Simulation summary

ilmenite CdTiO3 (R-3), (10-11) face, 13.0-Å-thick slab
functional: r2SCAN
valence band maximum below the vacuum level: 6.43 eV

TiSnO4 (Cmmm), (100) face, 10.0-Å-thick slab
functional: PBEsol
valence band maximum below the vacuum level: 7.55 eV

Mg4ZnO5 (Immm), (010) face, 4.2-Å-thick slab
functional: PBEsol
valence band maximum below the vacuum level: 5.04 eV

LiAlH4 (P-43m), (110) face, 8.5-Å-thick slab
functional: r2SCAN
valence band maximum below the vacuum level: 6.96 eV